Calculated properties

Task: estimate the r²SCAN+rVV10 result for TiWRe (space group I4mm, #107).
Answer: shear modulus 145 GPa and Young's modulus 367 GPa

Task: estimate the DFT-r2SCAN result for a (102)-oriented surface of PbThN (space group P4/nmm, #129).
Answer: surface energy 0.8 J/m2

Task: estimate the DFT-PBEsol result for Zr₂PbC MAX phase.
Answer: shear modulus 78 GPa and Young's modulus 194 GPa

Q: What does DFT-r2SCAN give for Fe₂MoO₄ (space group Cm, #8)?
A: The shear modulus is 49 GPa and the Young's modulus is 135 GPa.

Task: estimate the r²SCAN+rVV10 result for the (102) surface of TiNi2Cu (space group Pmmn) (no spin).
Answer: work function 4.5 eV

Task: estimate the DFT-r2SCAN result for the (0001) surface of Sn2Te3 (space group R-3m).
Answer: surface energy 0.1 J/m2

Task: estimate the DFT-HSE06 result for wurtzite CdSe.
Answer: formation energy -0.8 eV/atom
As measured, CdSe (P63mc) has a formation enthalpy of -139 kJ/mol (α, 298.15 K, from vapour pressure at 813-1013 K, Knudsen effusion).

Q: What does DFT-r2SCAN give for Cd5TeSe4 (space group I-4m2)?
A: The net magnetic moment is 0.0 μB/atom.

Task: estimate the DFT (LDA) result for ScRh₄In₃ (space group I4/mmm, #139).
Answer: formation energy -0.7 eV/atom

Q: What does DFT-r2SCAN give for Y₂CuTe (space group Cmcm, #63)?
A: The energy of the cheapest swap of two unlike atoms is 1.23 eV.

Task: estimate the the study of a defect (r²SCAN+rVV10, against HSE06's band edges) result for Mgᵢ in Ag₂CdSnSe₂S₂ (space group C2, #5).
Answer: defect's formation energy in mid-gap, under the growth that favours it 1.98 eV and interstitial's formation energy in mid-gap, from its element -1.28 eV

Q: What does the study of a defect (r²SCAN, against HSE06's band edges) give for Zn(As) in MgAs₂ (space group I4₁22, #98)?
A: The defect's formation energy in mid-gap, under the growth that favours it is 1.97 eV.

Q: What does the study of a defect (r²SCAN, against HSE06's band edges, with one trapped carrier's self-interaction removed) give for K(Sr) in Sr₂Sc₂O₅ (space group C2/m, #12)?
A: The defect's formation energy in mid-gap, under the growth that favours it is -0.41 eV.

Task: estimate the r²SCAN+rVV10 result for Ca8Mn15SnSb16 (space group Cm).
Answer: net magnetic moment 0.1 μB/atom

Q: What does r²SCAN+rVV10 give for Zr2GeAsTe2 (space group P-4m2)?
A: The exfoliation energy is 25.6 meV/Å² and the exfoliation energy without the dispersion term is 6.24 meV/Å².

Q: What does DFT-r2SCAN give for a (100)-oriented surface of Cu₂CdSnSeS₃ (space group Cm, #8) (remark: may be polar)?
A: The surface energy is 0.5 J/m2.